an isolated Mo adatom on Mo(110) with 0.25 ML of In substituted into the surface layer was studied in transition-state theory on r2SCAN+rVV10 (remark: not checked against measurements; the added element's arrangement is assumed), where its site-to-site jump frequency per path along the easiest direction at 25 °C equals 4.1e-16 s⁻¹, its site-to-site jump frequency per path along the easiest direction at 100 °C equals 2.3e-10 s⁻¹, its site-to-site jump frequency per path along the easiest direction at 250 °C equals 0.00080 s⁻¹ and its site-to-site jump frequency per path along the easiest direction at 400 °C equals 3.4 s⁻¹.

Si substituting for Al at the (211) twin boundary in θ-CuAl2 (with 1.36 solute atoms per square nanometre) was studied in r2SCAN + Landauer transport (remark: this method missed its lab check on pure metals' clean boundaries; may include another fault beside the boundary; may not be converged), where its solute contribution to the specific grain boundary resistance equals 0.028 fΩ m², its areal resistance equals 0.942 fΩ m², its mean electron reflectivity equals 47.3 % and its Landauer conductance per unit area equals 0.5017 ×10¹⁵ S/m².

Within DFT-HSE06, a Pd_Mg center in rocksalt MgO (lowest formation energy configuration for each q) (remark: the supercell may bias an open shell's anisotropy; not checked against measurements) is found to have an elastic dipole P at charge 0, with Pij = P δij (positive for expansion of the host) of 5.7 eV.

A Ga atom (bonded to 5 O; 3.59 Å from the defect) at interstitial H (charge +1; as a hydroxyl; nearest metals Ga at 2.3 Å, Ga at 2.6 Å, Ga at 2.6 Å, Ga at 2.7 Å and Ga at 2.9 Å) in amorphous In-Ga oxide (In:Ga = 1:5) was studied in DFT-r2SCAN (remark: not checked against measurements; a learned potential made the glass; without the cell's charged background, about 0.2 eV higher per unit of positive charge; with the core hole its sign may differ), where its initial-state Ga 1s binding energy relative to the average for gallium in the defect-free film equals 0.13 eV and its initial-state Ga 1s core-level shift (CLS) from the same atom's binding energy in the pristine structure equals 0.05 eV.